Simulation summary

Within PET-OMat-S (machine-learned potential), Cd4SSeTe2 (C2/m) is found to have a bulk modulus of 52 GPa.
Within PET-OMat-S (machine-learned potential), In4Al3NAs6 (R3m) is found to have a volume of 25 Å³ per atom.